Computed values

Q: What does rev-vdW-DF2 give for Ag1 Au1 Ti1 (I4mm)?
A: The calculated bandgap is 0.00 eV.

Task: estimate the DFT-r2SCAN result for C3 Si1 Ti1 V1 (P3m1).
Answer: average DOS within approximately ±0.2 eV of the Fermi level 0.398 states/eV per atom

Task: estimate the MACE-MPA-0 (machine-learned potential) result for ordered Cs<sub>1.5</sub>K<sub>0.5</sub>Pb<sub>2</sub>O<sub>3</sub> (R3).
Answer: G<sub>H</sub> 9.58 GPa, Hill-averaged Young's modulus 24.53 GPa, maximum zone-centre vibrational frequency of the computational cell 551.6 cm-1, mixing enthalpy with respect to I213 K<sub>2</sub>Pb<sub>2</sub>O<sub>3</sub> and I213 Cs<sub>2</sub>Pb<sub>2</sub>O<sub>3</sub> 4.262 meV per atom, polycrystalline Poisson's ratio ν (Hill average) 0.281 and longitudinal acoustic velocity (polycrystalline average) 2.301 km s⁻¹

Task: estimate the DFT-HSE06 result for Pb1 S2 Sn1 (R3m).
Answer: volume per atom 27.0 Å³/atom

Task: estimate the PBEsol+SOC result for YTi5Al4 (P4/mmm).
Answer: average DOS within approximately ±0.2 eV of the Fermi level 1.040 states/eV per atom

Q: What does r2SCAN-L give for Pt2 Se6 Zr1 (P-3m1)?
A: The average DOS within approximately ±0.2 eV of the Fermi level is 0.102 states/eV per atom.

Task: estimate the DFT-r2SCAN result for Se2 Sr1 (C2/c).
Answer: calculated min. direct gap 0.898 eV

Q: What does SevenNet-l3i5 (machine-learned potential) give for Al1 Pd2 Sr1 (P6<sub>3</sub>/mmc)?
A: The min. optical phonon freq. at Γ (imag. as negative) is 41.68 cm-1.

Q: What does DFT-r2SCAN give for Ag2CuMg (Pmm2)?
A: The volume per atom is 16.1 Å³/atom.

Q: What does LDA (VWN) give for ordered InP<sub>0.5</sub>Sb<sub>0.5</sub> (C2/m)?
A: The calculated bandgap is 0.00 eV.

Task: estimate the RPA@r2SCAN result for aluminum monoxycarbide (P-4m2).
Answer: formation energy -1.50 eV atom⁻¹

Q: What does DFT-r2SCAN give for Pd1 V5 (Cmmm) (-0.75% strain applied along the [001] axis)?
A: The average DOS within approximately ±0.2 eV of the Fermi level is 0.847 states/eV per atom, the strain energy per atom is 0.431 meV per atom and the applied uniaxial stress (σ > 0 for tension) is -1.582 GPa.

Q: What does DFT-HSE06 give for ordered Cd<sub>0.375</sub>Hg<sub>0.25</sub>Zn<sub>0.375</sub>S (P3m1) (under 3 GPa)?
A: The calculated min. direct gap is 1.675 eV.

Q: What does DFT-r2SCAN give for Hg1 P2 Rb4 (R-3m)?
A: The min. optical phonon freq. at Γ (imag. as negative) is 38.57 cm-1.

Task: estimate the DFT-r2SCAN result for Ca2 Mg1 O6 Te1 (C2/m).
Answer: volume per atom 11.7 Å³/atom

Task: estimate the DFT-HSE06 result for Hf1 Mo1 S3 Te1 (P3m1).
Answer: average DOS within approximately ±0.2 eV of the Fermi level 0.227 states/eV per atom